First-principles data

Within rev-vdW-DF2, atomic H on RuAl(100), Al termination, precovered by 11.2 H per nm² (A = 1.61 nm²) is found to have a shortest H-Al distance (adsorbate H, surface Al) of 1.59 angstrom. adsorbed AlH(CH3)2 on Al-terminated Al3Ta(110) carrying 5.7 pre-adsorbed I per nm² (A = 1.4 nm²) was studied in rev-vdW-DF2 (remark: an adsorbed state may be short-lived), where its shortest H-Al distance (adsorbate H, surface Al) equals 1.73 angstrom, its maximum Al–C bond distance in the adsorbate equals 1.96 angstrom and its intramolecular Al–H bond length of the adsorbed species equals 1.73 angstrom.